{"formula": "NASICON-type CaTi4P6O24", "case": "neutral titanium vacancy (V_Ti) (site 1 of 2), cell size N_atoms = 35", "xc": "PBE", "total magnetization of the cell [Bohr magnetons]": 4, "largest on-site spin moment [Bohr magnetons]": 0.344}
{"formula": "Bi2Sb2S3Te3", "case": "lead dopant on an antimony site (Pb_Sb) (site 1 of 2) in a sheet, 1 in every 4 substituted", "xc": "PBE", "remark": "doubtful", "total magnetization of the cell [Bohr magnetons]": 0.331, "largest on-site spin moment [Bohr magnetons]": 0.041}